VO (Cmcm) / r2SCAN+U / formation energy: -2.10 eV/atom; vs lab value: VO (Fm-3m): formation enthalpy = -100 kcal/mol (298 K)
tetragonal BeNi$_4$Si (P4mm, tetragonal) / r2SCAN meta-GGA / formation energy: -0.37 eV/atom